DFT results

## MoReS3Te (#31), nanosheet, 4 layers
r2SCAN+D3(BJ) results
theoretical band gap: 0.00 eV

## Ni3Sn2Sb(110) (#63), 17.7 Å film
HSEsol results
theoretical band gap: 0.00 eV

## YRh2B2C(100) (#139), 7.5 Å film
HISS+SOC results
theoretical band gap: 0.00 eV

## Ti2CrZn (#123)
GGA-PBEsol results
theoretical band gap: 0.00 eV

## Hf2Rh6C(111) (#225), 9.2 Å film
GGA-PBEsol results
theoretical band gap: 0.00 eV

## AuCu5Sn6 (P-31m)
HSE results
theoretical band gap: 0.00 eV

## Pd2Se3(0001) (#167), 10.9 Å film
HSE results
theoretical band gap: 0.00 eV

## LiRuO3 (R3c), (11-20) surface, 5.0 Å film
GGA-PBEsol results
theoretical band gap: 0.00 eV